{"compound": "oxygen vacancy with 2 incorporated hydrogen atoms near the interface of amorphous HfO2 on amorphous SiO2", "system": "0.8 Å into the amorphous SiO2 from interface 1", "method": "r²SCAN", "remark": "one site in one model; shallow levels aren't counted; the passivant doesn't stay bonded at the defect", "preferred charge state for a Fermi level at the valence band top of amorphous HfO2 [e]": 4, "defect charge state with the Fermi level at the conduction band edge of amorphous HfO2 [e]": 0.00}